DFT results

When Sc6SiGe2Se3 (space group #12) is calculated with r2SCAN meta-GGA, the Ge–neighbour distance averaged over the 6 closest atoms is 2.703 Å and the Si–neighbour distance averaged over the 6 closest atoms is 2.693 Å.

We ran r2SCAN meta-GGA on Zn2Ge3O8 (space group #12) and found that its Ge–neighbour distance averaged over the 6 closest atoms is 1.903 Å.

When Sc6Si2GeSe3 (space group C2/m) is calculated with r2SCAN meta-GGA, the Ge–neighbour distance averaged over the 6 closest atoms is 2.703 Å and the Si–neighbour distance averaged over the 6 closest atoms is 2.692 Å.